DFT (LDA) predicts that a 2D sheet of ordered In₀.₇₅Ga₀.₂₅Te (with the lattice vectors of In₃GaSe₄) (remark: doubtful) has an ionization energy of 4.7 eV.
DFT (LDA) predicts that TiZrBa₂O₆ [P4/mmm] (remark: doubtful) has a hole mass (harmonic mean over directions) of 1.192 m_e.
DFT-PBE predicts that Ti₂N₂O [Cmc2₁] has a volume of 17 Å³/atom.
DFT (LDA) predicts that FeCoPt [P3m1] (on the lattice of FeCoNi) has a density of states within about 0.2 eV of the Fermi level of 1.347 states/eV per atom, a mean Fermi velocity of 3.193 10⁵ m/s, a spin polarisation near the Fermi level of 30.04 % and a largest spin moment on one atom of 1.345 μB.
PBE+D3(BJ) gives SnHfS₂Se₂ [P3m1] ((0001) biaxial strain, ε∥ = +3%, ε⊥ = 0) (remark: without LO-TO splitting) a top optical phonon of 307 cm-1.
HSE03 predicts that a 2D sheet of ZrSSe (remark: doubtful) has an ionization energy of 6.2 eV.
DFT-PBEsol gives PdRuSi₄ [R-3m] a theoretical band gap of 0.0 eV.
DFT-PBE gives NiCuSn2 [Pnnm] an energy of formation of -0.1 eV/atom.